We ran HSE06 hybrid DFT on O6SnTa2 (space group C2/m, no. 12) and found that its ΔEf is -2.53 eV/atom.
We ran PET-OMat-S (machine-learned potential) on Cr3Pd7 (space group C2/m, no. 12) (remark: not the ground state) and found that its lowest zone-center optical phonon frequency (negative if imaginary) is 72.46 cm^-1.
When Ni substituting for Au (next to 4 Au and 8 Pd) in TiPd4Au3 (space group C2/m) (1 in 12) is calculated with r2SCAN meta-GGA, the energy of substitution is 0.74 eV.
We ran HSE12s on the (110) surface of MgHf4N5 (space group I4/m) (10.0 Å film) and found that its mean density of states in a window of roughly ±0.2 eV centred on EF is 0.324 states/eV per atom.
When the (001) surface of TaNb2W8 (space group C2/m) (13.7 Å film) is calculated with r2SCAN meta-GGA, the specific surface energy is 3.68 J/m².
When BeCN2 (space group I-4m2, no. 119) is calculated with r2SCAN+rVV10 (remark: doubtful), the hole effective mass mh* harmonically averaged over directions is 0.751 m_0.
When Ir substituting for S in InS (space group Pnnm) (1 in 16) is calculated with WC (remark: doubtful: it includes the strain energy of another functional's geometry), the energy of substitution is 2.67 eV.
We ran r2SCAN meta-GGA on Sb_Nb in body-centered cubic niobium (1 out of 54) (remark: doubtful) and found that its energy of substitution is -1.03 eV.
We ran vdW-DF-cx on the (1 0 0) CuSbSe surface (space group Pmn21, no. 31) (5.7 Å thick film) and found that its mean density of states in a window of roughly ±0.2 eV centred on EF is 0.223 states/eV per atom.
When Bi3GaS3Te2Se (space group Pm) is calculated with LAK, the calculated Eg is 1.21 eV.
We ran DFT (PBEsol) on Co8MoNbTa2 (space group P3m1, no. 156) and found that its lattice constant a is 4.680 Å and its c is 7.630 Å.
When the (100) surface of MgGaAs (space group C2) (7.4 Å film) is calculated with HSE06 hybrid DFT, the average nearest-neighbour interatomic distance is 2.522 Å, the separation of the film's two opposite outermost atomic planes is 6.311 Å and the shortest interatomic distance d_min is 2.456 Å.